the plutonium (001) surface in No. 70 (film thickness 10.5 Å) was studied in HSE06 hybrid DFT, where its WF equals 3.1 eV.
Within DFT (PBEsol), the (100) surface plane of calcium nickel silicide (CaNiSi₃) in No. 107 (film thickness 8.1 Å) is found to have an E_surf of 1.2 J/m2.
Fe₃Pt₂Ni₅ intermetallic in No. 10 was studied in r2SCAN meta-GGA, where its net magnetization equals 1.3 μB/atom.
Within DFT-LDA, a neutral Cu-on-Mg antisite (site 1 of 3) in Mg6CuGaO8 in P4/mmm (32-atom cell, from the pure elements) (remark: doubtful: it includes the strain energy of another functional's geometry) is found to have a formation energy E_f of 4.4 eV.
Fe replacing Cd (FeCd) in B1 cadmium(II) selenide (1 out of 16) was studied in HSE06 hybrid DFT, where its net magnetic moment of the simulation cell (spin only) equals 4.811 Bohr magnetons and its largest single-site spin moment (m_max) equals 3.832 Bohr magnetons.
Within r2SCAN meta-GGA, Pt₆GaAl intermetallic in No. 123 is found to have a lattice parameter a of 3.901 Å, a lattice constant c of 7.804 Å, a crystal density of 17.72 g cm⁻³, a mean NN distance of 2.745 Å and an average distance between Ga and its 12 nearest neighbours of 2.771 Å.
The (001) surface plane of Hf₂IrPd intermetallic in No. 63 (film thickness 8.6 Å) was studied in HSE06 hybrid DFT, where its WF equals 4.1 eV.
Cd₂Ge₂As₃P in No. 5 was studied in DFT (PBEsol), where its average volume per atom equals 24 Å³ per atom.
Within r2SCAN+D3(BJ)-ATM, the (112̄0) surface plane of vanadium thallium fluoride (VTlF₂) in No. 166 (film thickness 8.2 Å) is found to have a spin polarisation near the Fermi level of 21.23 % and a largest single-site spin moment (m_max) of 2.422 Bohr magnetons.
Within DFT (PBEsol), a neutral Nb antisite on the Zr site (NbZr) in zirconium niobium nitride (ZrNb₅N₆) in No. 155 (48-atom host supercell, chemical potentials taken from the elemental phases) is found to have a formation energy E_f of 1.0 eV.
Co4Ni4Cu5Ru in Pm was studied in HSE06 hybrid DFT, where its net magnetization equals 0.8 μB/atom.
Hf replacing Nb (HfNb) (site 2 of 2) in tantalum niobium tungsten phosphide (TaNb₂WP₄) in No. 25 (1 out of 8) was studied in HISS, where its electronic DOS in a window of about ±0.4 eV centered on the Fermi energy equals 0.252 states/eV per atom.
Neutral interstitial Tc (Tcᵢ) in rubidium technetium fluoride (Rb₂TcF₆) in No. 164 (27-atom host supercell, chemical potentials taken from the elemental phases) was studied in DFT (PBEsol), where its formation energy E_f equals 1.7 eV.
Within vdW-DF-C09, a neutral Sn vacancy (3-fold site) in Sn4Bi2P in R-3m (28-atom cell, from the pure elements) (remark: doubtful: it includes the strain energy of another functional's geometry) is found to have a formation energy E_f of 1.2 eV.
The (110) surface plane of gold silver antimonide (AuAgSb) in No. 216 (film thickness 9.1 Å) was studied in optB88-vdW (remark: doubtful), where its electronic DOS in a window of about ±0.2 eV centered on the Fermi energy equals 0.406 states/eV per atom.
Within r2SCAN+rVV10, Sc replacing Ti (ScTi) in L12 TiPd₃ (1 out of 8) is found to have a substitutional energy of -1.3 eV.
A neutral Ge vacancy (next to 6 Pd, 2 Ti and 1 W) in Ti2WPd3Ge3 in Amm2 (36-atom cell) was studied in r2SCAN+SOC, where its electronic DOS in a window of about ±0.4 eV centered on the Fermi energy equals 0.666 states/eV per atom.
Within HSE06 hybrid DFT, the In₂Al₃P₃As₂ (010) surface in No. 8 (film thickness 8.1 Å) is found to have an E_surf of 0.7 J/m2.
The (110) surface plane of Ca₄YIn₅ intermetallic in No. 123 (film thickness 5.4 Å) was studied in r2SCAN meta-GGA, where its mean NN distance equals 3.288 Å, its film thickness (nucleus to nucleus) equals 3.189 Å and its min. internuclear distance equals 3.223 Å.
The (010) surface of FeCo5Al6 in Cmmm (18.0 Å film) was studied in DFT-LDA, where its WF equals 5.1 eV.
Within HSE06 hybrid DFT, barium copper bismuth telluride (BaCuBiTe₃) in No. 11 is found to have a min. internuclear distance of 2.643 Å.
Within r2SCAN+rVV10, the (112̄0) surface plane of TiCuAl intermetallic in No. 187 (film thickness 8.4 Å) is found to have a theoretical energy gap of 0.0 eV.
Within DFT (PBEsol), Rb2Cu2HfTe4 in C2/m is found to have an incompressibility of 33 GPa.
TaWSiC₃ in No. 8 was studied in HSE06 hybrid DFT, where its electronic DOS in a window of about ±0.4 eV centered on the Fermi energy equals 0.281 states/eV per atom.